According to one-shot HSE06 on r²SCAN+rVV10 orbitals and geometries, a free-standing (010) film of 6 cation layers cut from polar orthorhombic (Pca21) ZrO2 (polar axis c, with 1 × (O replaced by 2 Cl) on each face per 27 Å² cell) (remark: not checked against measurements; the bare film is only metastable) has a reaction energy ΔEr of the pristine film with HCl, releasing H2O, per O replaced by 2 Cl (negative if favourable) of -1.375 eV and an ionisation potential shift relative to the clean slab (measured from the bulk valence band maximum, averaged over the two faces) of 1.26 eV.

According to HSE06, Zn replacing Sn adjacent to Al replacing Sn in rutile tin(IV) oxide (space group P42/mnm) (charge -2, spin 1/2, about Cs symmetry, nucleus: Sn with 6 O at 2.06 to 2.10 Å, 3.56 Å from the atom with the most spin) (remark: the isotropic part lacks core polarization) has an isotropic ¹¹⁹Sn hyperfine coupling constant A_iso of 17.7 MHz and a ¹¹⁹Sn dipolar hyperfine coupling T (A∥ = a_iso + 2T) of -0.47 MHz.